1. NaCa2OsO6 (space group P21): r²SCAN density 5.11 g/cm³, energy above competing phases 10 meV/atom, cohesive energy 5.21 eV/atom, states at Fermi level 0.38 per eV per atom
2. Mn6FeCo (space group P4/mmm): r²SCAN net moment 1.10 μB per atom
3. AgTa3O8 (space group P21/c), temperature: 300, mass of: Ag, mass: 23.0: Boltzmann equation in r2SCAN, with Ag's mass set to 23 mean lattice thermal conductivity at 300 K by the Boltzmann equation in r2SCAN, with one element's mass changed 2.74 W/(m K), lattice thermal conductivity in its best direction at 300 K by the Boltzmann equation in r2SCAN, with one element's mass changed 3.87 W/(m K), lattice thermal conductivity in its worst direction at 300 K by the Boltzmann equation in r2SCAN, with one element's mass changed 1.88 W/(m K), ratio of the best direction's lattice thermal conductivity to the worst's at 300 K by the Boltzmann equation in r2SCAN, with one element's mass changed 2.06, mean lattice thermal conductivity with one isotope of each element at 300 K by the Boltzmann equation in r2SCAN, with one element's mass changed 2.74 W/(m K), mean width of the phonons, as a share of their frequency, at 300 K by the Boltzmann equation in r2SCAN, with one element's mass changed 2.49 %
4. Cd3ZnTe4 (space group I-42m): r2SCAN+rVV10 net moment 0.00 μB per atom